CuPt5 (Cmmm, No. 65) by GGA-PBEsol => optical reflectance for 589 nm light 72.42 %, real part of the complex refractive index at 589 nm 2.048, extinction coefficient k at 589 nm 4.518, real part of the complex refractive index at 193 nm 1.428, extinction coefficient k at 193 nm 1.271
1T-PdSe2 (P-3m1) by GGA-PBEsol => optical reflectance for 589 nm light 74.59 %, real part of the complex refractive index at 589 nm 2.220, extinction coefficient k at 589 nm 4.957, real part of the complex refractive index at 193 nm 1.614, extinction coefficient k at 193 nm 1.065
CuMgSTe (P4/mmm, No. 123), at 1.5 GPa by GGA-PBEsol (remark: doubtful) => optical reflectance for 589 nm light 15.79 %
cupric molybdate (CuMoO4) (P4/nbm, No. 125) by GGA-PBEsol => optical reflectance for 589 nm light 28.39 %, real part of the complex refractive index at 589 nm 3.149, extinction coefficient k at 589 nm 0.614, real part of the complex refractive index at 193 nm 2.016